{"compound": "1L-In2Se3-tet/1L-WTeSe", "method": "r2SCAN+rVV10 with HSE06 band edges", "remark": "this method failed a lab check: barrier for holes", "valence band lineup (WTeSe measured from In2Se3-tet) [eV]": 0.0647}